HgZnGa4S8 (C2) was studied in PET-OMAD-S (machine-learned potential), where its ΔE_f equals -0.66 eV per atom.

Within DFT (PBEsol), monoclinic Sc2GaN3 (C2/m) is found to have a ΔE_f of -1.40 eV per atom.

Within PET-OMAD-S (machine-learned potential), hexagonal Ir2GaAs (P-6m2) is found to have a ΔE_f of -0.17 eV per atom.

trigonal MgZn2S2Se (P3m1) was studied in PET-OMAD-S (machine-learned potential), where its ΔE_f equals -0.92 eV per atom.